Simulation summary

amorphous In-Ga oxide (In:Ga = 1:5), Ga atom (bonded to 6 O at 1.88 to 2.10 Å), defect-free, quenched sample 4 by r2SCAN meta-GGA (remark: such values missed their lab check; a learned potential made the glass) → ⁷¹Ga QCC (C_Q) 10.8 MHz, quadrupole asymmetry parameter η 0.39
amorphous In-Ga oxide (In:Ga = 1:2), Ga atom (with a share of the trapped electrons; neighbours O at 1.87, 1.89 and 1.91 Å; nearest metal In at 2.67 Å; 1.78 Å from the defect) at an O vacancy (charge 0; the missing O was bonded to 1 In and 2 Ga; nearest metals In at 1.7 Å, Ga at 1.8 Å, Ga at 2.8 Å, Ga at 3.1 Å and In at 3.3 Å) by HSE06 on r2SCAN geometries (remark: such values missed their lab check; a learned potential made the glass; includes a lasting rearrangement of the glass) → ⁷¹Ga QCC (C_Q) -16.9 MHz, quadrupole asymmetry parameter η 0.80